r2SCAN+rVV10 shifted to the HSE06 gap gives AgZnInTe3 (Cm) a n_∞ of 2.92, an ε_∞ of 8.54, a refractive index at 589 nm of 3.28, a double refraction at long wavelengths of 0.069, a birefringence at 589 nm of 0.503 and a direct absorption edge (α = 1 μm⁻¹) of 1.31 eV. As measured, NiF2 (P42/mnm) has a refractive index of 1.56. r2SCAN+U shifted to the HSE06 gap gives PdF2-type NiF2 (Pa-3) a n_∞ of 1.60, an ε_∞ of 2.56, a refractive index at 589 nm of 1.61, a reciprocal dispersive power of 66, a direct absorption edge (α = 1 μm⁻¹) of 6.22 eV and a calculated offset of the absorption onset above the band gap of 0.31 eV. r2SCAN shifted to the HSE06 gap + spin-orbit coupling predicts that LaCeAsO2 (I4mm) has a n_∞ of 4.44, an ε_∞ of 19.7, a refractive index at 589 nm of 1.92, a double refraction at long wavelengths of 1.279, a birefringence at 589 nm of 0.032 and a direct absorption edge (α = 1 μm⁻¹) of 0.40 eV. r2SCAN+rVV10 shifted to the HSE06 gap gives monoclinic copper diselenite (CuSe2O5) (No. 15) a n_∞ of 1.96, an ε_∞ of 3.86, a refractive index at 589 nm of 2.02, a double refraction at long wavelengths of 0.085, a birefringence at 589 nm of 0.103 and a reciprocal dispersive power of 23. r2SCAN shifted to the HSE06 gap predicts that trigonal Cs3Ag2PdF9 (No. 164) has a n_∞ of 3.38, an ε_∞ of 11.4, a refractive index at 589 nm of 0.59, a double refraction at long wavelengths of 0.075, a birefringence at 589 nm of 0.168 and a direct absorption edge (α = 1 μm⁻¹) of 0.64 eV. r2SCAN+U+rVV10 shifted to the HSE06 gap predicts that tetragonal CsMnI2Cl (No. 123) has a n_∞ of 1.99, an ε_∞ of 3.95, a refractive index at 589 nm of 2.06, a double refraction at long wavelengths of 0.102, a birefringence at 589 nm of 0.131 and a reciprocal dispersive power of 19. r2SCAN shifted to the HSE06 gap predicts that Ag2Zr3OF12 (R-3m) has a n_∞ of 1.67, an ε_∞ of 2.78, a refractive index at 589 nm of 1.68, a double refraction at long wavelengths of 0.022, a birefringence at 589 nm of 0.023 and a reciprocal dispersive power of 63. r2SCAN shifted to the HSE06 gap gives tetragonal Rb3TlF6 (No. 139) a n_∞ of 1.44, an ε_∞ of 2.07, a refractive index at 589 nm of 1.45, a double refraction at long wavelengths of 0.006, a birefringence at 589 nm of 0.008 and a reciprocal dispersive power of 55. r2SCAN shifted to the HSE06 gap + spin-orbit coupling predicts that trigonal AsTeAt (No. 156) has a n_∞ of 4.96, an ε_∞ of 24.6, a refractive index at 589 nm of 4.66, a double refraction at long wavelengths of 1.093, a birefringence at 589 nm of 0.331 and a direct absorption edge (α = 1 μm⁻¹) of 0.79 eV. r2SCAN+rVV10 shifted to the HSE06 gap gives tetragonal Cu3In3SiSe8 (No. 81) a n_∞ of 2.81, an ε_∞ of 7.88, a refractive index at 589 nm of 3.15, a double refraction at long wavelengths of 0.073, a birefringence at 589 nm of 0.038 and a direct absorption edge (α = 1 μm⁻¹) of 1.45 eV. r2SCAN shifted to the HSE06 gap gives Fr2K4Zn2O5 (C2/m) a n_∞ of 1.80, an ε_∞ of 3.25, a refractive index at 589 nm of 1.86, a double refraction at long wavelengths of 0.050, a birefringence at 589 nm of 0.075 and a reciprocal dispersive power of 16. r2SCAN shifted to the HSE06 gap predicts that triclinic Sn2Ge2O7 (No. 2) has a n_∞ of 1.97, an ε_∞ of 3.90, a refractive index at 589 nm of 2.04, a double refraction at long wavelengths of 0.051, a birefringence at 589 nm of 0.062 and a reciprocal dispersive power of 18. r2SCAN+rVV10 shifted to the HSE06 gap gives rhombohedral PbSnCl6 (No. 148) a n_∞ of 1.98, an ε_∞ of 3.93, a refractive index at 589 nm of 2.05, a double refraction at long wavelengths of 0.017, a birefringence at 589 nm of 0.021 and a reciprocal dispersive power of 19. r2SCAN+rVV10 shifted to the HSE06 gap gives monoclinic CuPO4 (No. 9) a n_∞ of 2.27, an ε_∞ of 5.15, a refractive index at 589 nm of 2.65, a double refraction at long wavelengths of 0.679, a birefringence at 589 nm of 0.945 and a direct absorption edge (α = 1 μm⁻¹) of 2.49 eV. r2SCAN shifted to the HSE06 gap gives La3IrO7 (Cmcm) a n_∞ of 2.38, an ε_∞ of 5.67, a refractive index at 589 nm of 2.80, a double refraction at long wavelengths of 0.116, a birefringence at 589 nm of 0.759 and a direct absorption edge (α = 1 μm⁻¹) of 1.40 eV. r2SCAN shifted to the HSE06 gap gives trigonal KNbMoO6 (No. 143) a n_∞ of 2.00, an ε_∞ of 4.00, a refractive index at 589 nm of 2.06, a double refraction at long wavelengths of 0.272, a birefringence at 589 nm of 0.307 and a reciprocal dispersive power of 23. r2SCAN+rVV10 shifted to the HSE06 gap gives triclinic gold(I,III) chloride (AuCl2) (No. 2) a n_∞ of 2.63, an ε_∞ of 6.93, a refractive index at 589 nm of 2.56, a double refraction at long wavelengths of 1.089, a birefringence at 589 nm of 1.361 and a direct absorption edge (α = 1 μm⁻¹) of 1.81 eV. r2SCAN shifted to the HSE06 gap + spin-orbit coupling gives orthorhombic BaSrMgBi2 (No. 36) a n_∞ of 3.43, an ε_∞ of 11.7, a refractive index at 589 nm of 3.93, a double refraction at long wavelengths of 0.046, a birefringence at 589 nm of 0.273 and a direct absorption edge (α = 1 μm⁻¹) of 0.60 eV. r2SCAN shifted to the HSE06 gap gives trigonal AlSiO3 (No. 162) a n_∞ of 1.69, an ε_∞ of 2.86, a refractive index at 589 nm of 1.71, a double refraction at long wavelengths of 0.002, a birefringence at 589 nm of 0.000 and a reciprocal dispersive power of 62. r2SCAN shifted to the HSE06 gap + spin-orbit coupling gives rhombohedral PaOSBr (No. 160) a n_∞ of 2.55, an ε_∞ of 6.51, a refractive index at 589 nm of 2.85, a double refraction at long wavelengths of 0.217, a birefringence at 589 nm of 0.337 and a direct absorption edge (α = 1 μm⁻¹) of 2.44 eV. r2SCAN shifted to the HSE06 gap predicts that hexagonal La3WO6Cl3 (No. 176) has a n_∞ of 2.09, an ε_∞ of 4.38, a refractive index at 589 nm of 2.14, a double refraction at long wavelengths of 0.085, a birefringence at 589 nm of 0.095 and a reciprocal dispersive power of 33. r2SCAN shifted to the HSE06 gap gives monoclinic Cu(O2)(SeO3) (No. 14) a n_∞ of 1.93, an ε_∞ of 3.71, a refractive index at 589 nm of 2.01, a double refraction at long wavelengths of 0.183, a birefringence at 589 nm of 0.206 and a reciprocal dispersive power of 14. r2SCAN shifted to the HSE06 gap gives rhombohedral ZrNb(PO4)3 (No. 161) a n_∞ of 1.73, an ε_∞ of 3.00, a refractive index at 589 nm of 1.77, a double refraction at long wavelengths of 0.013, a birefringence at 589 nm of 0.015 and a reciprocal dispersive power of 28. r2SCAN+rVV10 shifted to the HSE06 gap predicts that C6H11BrO2 (P21/c) has a n_∞ of 1.63, an ε_∞ of 2.67, a refractive index at 589 nm of 1.65, a double refraction at long wavelengths of 0.125, a birefringence at 589 nm of 0.133 and a reciprocal dispersive power of 53. r2SCAN shifted to the HSE06 gap predicts that rhombohedral BaSb2B2O7 (No. 155) has a n_∞ of 1.99, an ε_∞ of 3.96, a refractive index at 589 nm of 2.06, a double refraction at long wavelengths of 0.172, a birefringence at 589 nm of 0.219 and a reciprocal dispersive power of 19. r2SCAN shifted to the HSE06 gap gives trigonal TbDyCu2O4 (No. 164) a n_∞ of 2.06, an ε_∞ of 4.26, a refractive index at 589 nm of 2.15, a double refraction at long wavelengths of 0.146, a birefringence at 589 nm of 0.187 and a reciprocal dispersive power of 16. r2SCAN+U shifted to the HSE06 gap gives tetragonal LiCaMoF6 (No. 102) a n_∞ of 1.52, an ε_∞ of 2.31, a refractive index at 589 nm of 1.53, a double refraction at long wavelengths of 0.029, a birefringence at 589 nm of 0.031 and a reciprocal dispersive power of 67. r2SCAN shifted to the HSE06 gap + spin-orbit coupling predicts that orthorhombic RbYbBr3 (No. 62) has a n_∞ of 1.75, an ε_∞ of 3.05, a refractive index at 589 nm of 1.80, a double refraction at long wavelengths of 0.009, a birefringence at 589 nm of 0.012 and a direct absorption edge (α = 1 μm⁻¹) of 3.14 eV. r2SCAN+rVV10 shifted to the HSE06 gap gives rhombohedral SrCaAsI (No. 160) a n_∞ of 2.37, an ε_∞ of 5.60, a refractive index at 589 nm of 2.62, a double refraction at long wavelengths of 0.009, a birefringence at 589 nm of 0.064 and a direct absorption edge (α = 1 μm⁻¹) of 2.43 eV. r2SCAN shifted to the HSE06 gap predicts that tetragonal BaHfOS2 (No. 123) has a n_∞ of 2.43, an ε_∞ of 5.91, a refractive index at 589 nm of 2.63, a double refraction at long wavelengths of 0.210, a birefringence at 589 nm of 0.365 and a direct absorption edge (α = 1 μm⁻¹) of 2.22 eV. r2SCAN+U shifted to the HSE06 gap predicts that monoclinic Na2Co(NO3)4 (No. 14) has a n_∞ of 1.61, an ε_∞ of 2.58, a refractive index at 589 nm of 1.63, a double refraction at long wavelengths of 0.025, a birefringence at 589 nm of 0.026 and a reciprocal dispersive power of 34. r2SCAN+rVV10 shifted to the HSE06 gap gives orthorhombic BaCaMnSe3 (No. 63) a n_∞ of 2.32, an ε_∞ of 5.37, a refractive index at 589 nm of 2.45, a double refraction at long wavelengths of 0.041, a birefringence at 589 nm of 0.058 and a direct absorption edge (α = 1 μm⁻¹) of 3.24 eV.